Calculated properties

| crystal | space group | case | theory | remark | result |
|---|---|---|---|---|---|
| bare GaAs(110) | - | surface Ga atom (bonded to 3 As, and to C of the adsorbate; 0.3 Å below the adsorbate-free surface's top heavy atom) beside intact adsorbed hexafluorobutadiene, coverage 0.74 per nm² | PBEsol ΔSCF on r2SCAN+rVV10 geometries | its lab check passed, but had no case like this | Ga 2p3/2 binding energy shift relative to the substrate peak -0.13 eV |
| wurtzite AlN | - | complex formed by Al-site Ti and Al-site Ge (Ti(Al)–Ge(Al)), charge +1, spin 1/2, about Cs symmetry, nucleus: N with 3 Al at 1.85 to 1.89 Å and 1 Ti at 2.03 Å, 2.03 Å from the atom with the most spin | DD-PBE0 on HSE06 geometries | - | ¹⁴N Fermi contact hyperfine constant -1.87 MHz; dipolar hyperfine coupling T of ¹⁴N (A∥ = A_iso + 2T) 1.49 MHz; ¹⁴N quadrupole coupling constant e²qQ/h 0.46 MHz; Voronoi spin population of the atom 0.031 electrons |
| hydroxylated monoclinic HfO2(-111) surface (2.3 terminal OH/nm², 2.3 bridging OH/nm²) | - | surface O atom (bonded to H and 2 Hf; 0.3 Å below the adsorbate-free surface's top heavy atom) beside the adsorbed product of the step O-Hf(OtBu)3* + H2O → O-Hf(OH)(OtBu)2* + tBuOH (earlier: Hf(OtBu)4 binds at O-H and loses OtBu as tBuOH), adsorbed at an areal density of 0.76/nm² | PBEsol ΔSCF on r2SCAN+rVV10 geometries | its lab check passed, but had no case like this; the product may have lower forms | binding energy Eb of the oxygen 1s level with respect to the vacuum level of the surface without adsorbates (calibrated to one measured line) 536.32 eV; O 1s binding energy shift relative to the substrate peak 0.97 eV |
| wurtzite GaN | P63mc, no. 186 | complex formed by a F interstitial and a vacant Ga site (F(i)–Va(Ga)), total magnetization (μB): 0 for q = -2, 1 for q = -3 | HSE06 hybrid DFT | a lower electronic state was found; one charge is never the lowest (negative U); one vibration describes it poorly; such barriers missed their lab check, and real ones can be far lower | classical electron trapping barrier from configuration-coordinate potential energy curves, defect charge -2 before capture 0.97 eV |
| bilayer of PtSSe (S-Pt-Se from the bottom) in AbC BcA stacking | - | atomic planes listed from the bottom, A/B/C for anions and a/b/c for cations | rev-vdW-DF2 | not checked against measurements | electrostatic potential difference (vacuum above minus vacuum below) 1207.1 mV; interlayer shear mode frequency in the rigid-layer approximation 12.6 cm-1; interlayer breathing frequency ωLB in the rigid-layer model 28.5 cm-1 |
| the aqueous conversion of [Co(C7H4O3)(H2O)4] (octahedral, quartet, ligand bound by 1 carboxyl O and 1 phenolic O) to [Co(C7H4O3)(H2O)3] (trigonal bipyramidal, quartet, ligand bound by 1 carboxyl O and 1 phenolic O) | - | balanced by liquid water; ligand, in any protonation state: salicylate | r2SCAN-D4/SMD//B3LYP-D4 with no outer waters | not checked against measurements | change in standard Gibbs free energy at 25 °C 9.1 kJ/mol |
| aqueous conversion of [HgBr(H2O)4]⁺ (distorted square pyramidal, singlet) to [HgBr(H2O)3]⁺ (tetrahedral, singlet) | - | water gained or lost referenced to the liquid | LC-ωPBE-D3(BJ)/SMD//B3LYP-D4 with no outer waters | not checked against measurements | change in standard Gibbs free energy at 25 °C -1.6 kJ/mol |
| ZrAl3 | I4/mmm | D023 structure, in tension along [001], other stresses relaxed | RPBE | the same calculation in r2SCAN missed its lab check; in r2SCAN an instability sets in before the peak | ideal strength in tension (first peak of the true stress vs. strain curve) 18.9 GPa |
| F-substituted 2H-MoTe2 (P63/mmc, 1% of Te replaced, N_F = 2.6×10²⁰ cm⁻³) | - | 3D bulk layered phase, charge-neutral ordered dopants, undoped r2SCAN+rVV10 cell, dopant site with only a mirror plane (m), no spin-orbit | TASK on r2SCAN+rVV10 geometries | not checked against measurements; another form is close in energy, and other methods may prefer it | impurity scattering potential for electrons (rms matrix element times cell volume) at q = 0.71 Å⁻¹ and 0.00 eV from the conduction band edge 36 eV Å³ |
| MoO2Br2* → MoOBr2* + O* on tetragonal MoSi2(112), Si-terminated, 6.5 CH3 nm⁻² precoverage | - | slab cell with a surface area of 1.24 nm² | optB88-vdW//rev-vdW-DF2 | the same calculation in rev-vdW-DF2 missed its lab check on clean surfaces' barriers; the layer has a lower arrangement that the search missed; the saddle has no imaginary mode on a rigid slab; the surface itself rearranges; the layer rearranges into a higher form than its reference, and a lower one may exist; may include a further rebuilding of the surface | ETS − E(gas-phase reactant) -1.28 eV; ETS(covered) − ETS(clean), both relative to the gas phase 1.45 eV |
| the reaction Al(C2H5)3* → Al(C2H5)2* + C2H5* on Al-terminated Al3Ta(110) precovered with 5.0 C2H5 per nm² | - | 1.4 nm² cell | harmonic transition-state theory on rev-vdW-DF2 | this method missed its lab check on clean surfaces' barriers; the layer rearranges into a higher form than its reference, and a lower one may exist; no saddle, and the path may rise further; may be too fast, as any rise to the separated fragments isn't counted | log10 of the probability of reaction per impinging gas molecule at 300 °C, provided the layer does not block it -21.4 |
| one Cl atom on free-standing graphene with a divacancy whose 4 rim atoms each carry one H | - | where it lands | HSE06-D3(BJ) on r2SCAN+rVV10 geometries | - | M_tot (spin) 1 μB |
| gas-phase oxidative addition of Cl2 to RhCl(CO)2 to form RhCl3(CO)2 | - | - | ωB97M-V//ωB97X-D3(BJ) | this method missed its lab check on transition metals' reaction enthalpies | ΔH of reaction at 298 K -142.7 kJ/mol; ΔG of reaction at 100 °C and 1 bar -85.7 kJ/mol; ΔG of reaction at 200 °C and 1 bar -70.0 kJ/mol; ΔG of reaction at 300 °C and 1 bar -54.5 kJ/mol; ΔG of reaction at 400 °C and 1 bar -39.1 kJ/mol |
| acid dissociation [Ce(H2PO4)2(H2O)6]⁺ ⇌ [Ce(HPO4)(H2PO4)(H2O)4] + 2 H2O + H⁺ in water | - | ligand, in any protonation state: phosphate | PBE0-D3(BJ)/SMD//B3LYP-D4 with 12 explicit outer waters | the same calculation in ωB97M-V/SMD missed its lab check; the method's mean absolute error on like measurements is 2.2 log units | pKa value at 25 °C 7.1 |
| Zn2SnO4 (P4122) with Ge/(Ge+Sn) = 6.25% (7.7×10²⁰ cm⁻³) | - | without spin-orbit coupling, periodic arrangement of neutral dopant atoms, undoped bulk r2SCAN cell dimensions | LAK on r2SCAN geometries | not checked against measurements | calculated band gap Eg of the undoped host 2.267 eV; calculated eigenvalue gap between occupied and empty bands of the doped system on the k-mesh used 2.235 eV |
| amorphous In-Zn oxide (In:Zn = 1:3) | - | In atom (bonded to 5 O; 3.36 Å from the defect) at an O vacancy (charge +2; the missing O was bonded to 2 In and 2 Zn; nearest metals Zn at 2.3 Å, Zn at 2.4 Å, In at 2.5 Å, In at 2.6 Å and Zn at 2.9 Å) | LAK on r2SCAN geometries | such values missed their lab check, which had only other elements; a learned potential made the glass | quadrupole coupling constant C_Q of ¹¹⁵In 176 MHz |
| Zn_1 on clean TaC(100) | - | - | transition-state theory on rev-vdW-DF2 with r2SCAN+rVV10's prefactor | the same calculation in r2SCAN+rVV10 missed its lab check on barriers; only a scale, as the barrier is under 3 kT | hopping rate per path in the easiest direction at 25 °C 3e+11 s⁻¹; hopping rate per path in the easiest direction at 100 °C 3.9e+11 s⁻¹; hopping rate per path in the easiest direction at 250 °C 5.1e+11 s⁻¹; hopping rate per path in the easiest direction at 400 °C 6e+11 s⁻¹ |
| clean rutile-SnO2(110) slab | - | N atom (in C9H17HfN2; bonded to 2 C and Hf; N-C 1.45 to 1.46 Å, N-Hf 2.04 Å) of reacted HfCp(NMe2)3 (split into C9H17HfN2 (on O) and C2H6N (on Sn)), adsorbed at an areal density of 0.78/nm² | HSE06 ΔSCF on r2SCAN+rVV10 geometries | not checked against measurements; other products may be lower | N 1s core-level shift (CLS) vs. N bonded to 2 C and Hf in gas-phase CpHf(NMe2)3, averaged over 3 such atoms 1.03 eV |
| isolated W adatom on Ta(110) under 3% biaxial tensile strain | - | - | RPBE | not checked against measurements | hopping diffusion barrier E_hop along the lowest-barrier direction 0.882 eV |
| reaction Ir(MeCp)(cod)* → Ir(cod)* + (MeCp)* on Ir(211) precovered with 7.7 NH per nm² | - | 1.82 nm² cell, cod: 1,5-cyclooctadiene | rev-vdW-DF2 | this method missed its lab check on clean surfaces' barriers; it binds differently on the clean surface | ETS(covered) − ETS(clean), both relative to the gas phase 3.81 eV |
| alpha-quartz SiO2 | - | complex formed by O-site F and O-site C (F(O)–C(O)), total magnetization (μB): 0 for q = +3, 1 for q = +2 | r2SCAN meta-GGA | one charge is never the lowest (negative U); the pair isn't bound at some charges; an unsure charge correction; such energies were too low in their lab check | vertical transition energy for radiative electron capture, initial charge state +3 4.74 eV; vertical hole photoionization energy of the defect in charge state +3 1.87 eV |
| grain boundary diffusion of Zn along the Σ7 (321)[-111] symmetric tilt boundary in fcc Rh | - | - | RPBE | the same calculation in r2SCAN missed its lab check | relative energy of substitutional Zn, referenced to the most stable Zn state there 0.00 eV; relative stability of the Zn_Rh–V_Rh pair (energy above the most stable Zn state there) 0.73 eV; energy of interstitial or interstitialcy Zn above the most favourable Zn configuration there 1.04 eV |
| CoSi | P213 | B migration by the interstitial mechanism, under 1 bar each of B2H6 and H2, as if the solution stayed dilute and no compound formed | PBEsol + harmonic transition-state theory on rescaled r2SCAN geometries and vibrations | not checked against measurements | log₁₀[Φ/(atoms m⁻¹ s⁻¹)] at 100 °C -29.6; log₁₀[Φ/(atoms m⁻¹ s⁻¹)] at 400 °C -4.0; log₁₀[Φ/(atoms m⁻¹ s⁻¹)] at 800 °C 8.0 |
| dangling bond of Ge3≡Ge• type near the Ge(001)/HfO2 interface | - | 0.7 Å into the Ge from interface 2, the lower (001) face of Ge against HfO2, total charge 0, reaction: Ge-H + HF → Ge-F + H2 | r2SCAN+rVV10 | one path at one site in one model; an end point may not be fully relaxed; the path dips below its start; not checked against measurements | energy of the initial state with respect to a lone neutral passivated site and a free HF molecule -0.96 eV |